* Ta9S5 [Aem2]: r2SCAN volume 17.8 Å³ per atom
* Ba₂GaZrO₅F [P4mm, No. 99]: HSE06 net magnetic moment 0.00 μB per atom